Simulation summary

ScAl (space group Pm-3m), antimony diffusing by the vacancy mechanism, at an Al lattice site with a paired Al vacancy, rich limits bounded by the pure elements or by spontaneously forming vacancies, no competing compounds included
functional: RPBE on r2SCAN geometries
remark: the same calculation in r2SCAN missed its lab check; the whole cell distorts, so it may depend on the cell's size; an upper bound; diffusion in real samples may be far faster
activation energy of diffusion with equilibrium vacancies (Sc-rich): 2.42 eV
activation energy of diffusion with equilibrium vacancies (Al-rich): 3.28 eV

4H-SiC, aluminum replacing silicon adjacent to interstitial carbon (Al_Si–Cᵢ), lowest-energy configuration for each charge state
functional: HSE06
remark: not checked against measurements
lowest principal value of the elastic dipole (positive if it expands the crystal) (charge -1, Fermi level at the valence band top): 12.8 eV
middle principal value of the elastic dipole (positive if it expands the crystal) (charge -1, Fermi level at the valence band top): 19.7 eV
highest principal value of the elastic dipole (positive if it expands the crystal) (charge -1, Fermi level at the valence band top): 29.4 eV

clean Mo(110), ordered monolayer of the sulfonic acid C6H6O3S (R-SO3H → RSO3* + ½ H2, R = phenyl)
functional: BEEF-vdW on rev-vdW-DF2 geometries
remark: not checked against measurements; a small difference, which magnifies errors
reaction energy per added molecule (on going from 3.58 to 4.09 per nm², negative if favourable): -3.2 eV
reaction energy per added molecule (on going from 4.09 to 4.77 per nm², negative if favourable): -1.7 eV

the reaction IrCp(CO)2* → IrCp(CO)* + CO* on Ir(111) precovered with 1.2 (Cp) per nm², 1.61 nm² cell
functional: r2SCAN+rVV10//rev-vdW-DF2
remark: the same calculation in rev-vdW-DF2 missed its lab check on clean surfaces' barriers
energy of the transition state relative to the gas-phase reactant: -3.42 eV